Simulation summary

Calculations on wurtzite GaN with 16.7% In on the cation sublattice (0 GPa, Ga40In8N48 quasirandom supercell, single configuration) with r2SCAN+rVV10 yield an effective coordination number of Ga of 4.0, a mean bond length of Ga of 1.953 Å, an effective coordination number of In of 4.0, a mean bond length of In of 2.120 Å, an effective coordination number of N of 3.9 and a mean bond length of N of 1.970 Å.
With r2SCAN+rVV10, we obtain for Ga-doped m-ZrO2 (P21/c), 6.25 cat% Ga, with 1.56% compensating O vacancies (epitaxial constraint: polar phase (001), biaxial strain +3%, orientation of lowest energy for this phase, 1 SQS, Zr30Ga2O63) an effective coordination number of Ga of 4.8, a mean bond length of Ga of 1.972 Å, an effective coordination number of Zr of 6.5, a mean bond length of Zr of 2.138 Å, an effective coordination number of O of 3.3 and a mean bond length of O of 2.131 Å.